Simulation summary

At the r2SCAN+U level, Ti3Nb2O10 [P42/mnm] shows a ρ_calc of 4.84 g/cm³ and an energy relative to competing phases of 1 meV atom⁻¹. According to DFT (r2SCAN), B2FeIr5Mg2 [P4/mbm, no. 127] has a ρ_calc of 14.07 g/cm³, an energy relative to competing phases of -52 meV atom⁻¹, a cohesive energy of the solid of 6.10 eV per atom and a density of states at the Fermi level of 0.27 per eV per atom. At the DFT (r2SCAN) level, Ba2O6ThZr [P21/c, no. 14] shows a ρ_calc of 6.97 g/cm³, an energy relative to competing phases of 35 meV atom⁻¹ and a cohesive energy of the solid of 6.86 eV per atom. According to r2SCAN+rVV10, CdF6O6Rb4W2 [R-3m, no. 166] has a ρ_calc of 5.34 g/cm³, an energy relative to competing phases of 55 meV atom⁻¹ and a cohesive energy of the solid of 4.94 eV per atom. According to r2SCAN+rVV10, GaRhZn2 [Cmme, no. 67] has a ρ_calc of 9.27 g/cm³, an energy relative to competing phases of 1 meV atom⁻¹, a cohesive energy of the solid of 3.48 eV per atom and a density of states at the Fermi level of 0.13 per eV per atom. At the hybrid DFT (HSE06) level, CuHf3O24V8 [P-1, no. 2] shows a ρ_calc of 4.77 g/cm³ and an energy relative to competing phases of 52 meV atom⁻¹. At the r2SCAN+rVV10 level, In3Bi [Pm-3m] shows a ρ_calc of 8.30 g/cm³, an energy relative to competing phases of 61 meV atom⁻¹, a cohesive energy of the solid of 2.58 eV per atom and a density of states at the Fermi level of 0.48 per eV per atom. According to DFT (r2SCAN), AgCu3I4 [I-42m] has a ρ_calc of 5.73 g/cm³, an energy relative to competing phases of 24 meV atom⁻¹ and a cohesive energy of the solid of 2.66 eV per atom. According to DFT (r2SCAN), AlCo8Ga3Ta4 [P4/mmm, no. 123] has a ρ_calc of 11.49 g/cm³, an energy relative to competing phases of 0 meV atom⁻¹, a cohesive energy of the solid of 5.51 eV per atom and a density of states at the Fermi level of 0.19 per eV per atom. At the DFT (r2SCAN) level, Ti6VMnC8 [P2/m] shows a ρ_calc of 5.19 g/cm³, a cohesive energy of the solid of 6.83 eV per atom and a density of states at the Fermi level of 0.205 per eV per atom. According to DFT (r2SCAN), Be2C2Si [P42/nmc, no. 137] has a ρ_calc of 2.83 g/cm³, an energy relative to competing phases of 185 meV atom⁻¹ and a cohesive energy of the solid of 5.60 eV per atom. At the DFT (r2SCAN) level, BePt5Ta [P4/mmm, no. 123] shows a ρ_calc of 18.72 g/cm³, an energy relative to competing phases of -26 meV atom⁻¹, a cohesive energy of the solid of 6.44 eV per atom and a density of states at the Fermi level of 0.34 per eV per atom. At the DFT (r2SCAN) level, Mg7O48PtV16 [P-1, no. 2] shows a ρ_calc of 3.95 g/cm³, an energy relative to competing phases of 21 meV atom⁻¹ and a cohesive energy of the solid of 5.75 eV per atom. According to DFT (r2SCAN), CCoGe2Ta3 [Fd-3m, no. 227] has a ρ_calc of 13.19 g/cm³, a cohesive energy of the solid of 6.71 eV per atom and a density of states at the Fermi level of 0.458 per eV per atom. At the DFT (r2SCAN) level, magnesium bismuthate (Bi2MgO6) [P42/mnm, no. 136] shows a ρ_calc of 7.81 g/cm³, an energy relative to competing phases of 14 meV atom⁻¹ and a cohesive energy of the solid of 3.98 eV per atom. According to r2SCAN+rVV10, CaCuSb [P4/nmm, no. 129] has a ρ_calc of 5.53 g/cm³, an energy relative to competing phases of 51 meV atom⁻¹, a cohesive energy of the solid of 3.78 eV per atom and a density of states at the Fermi level of 0.10 per eV per atom.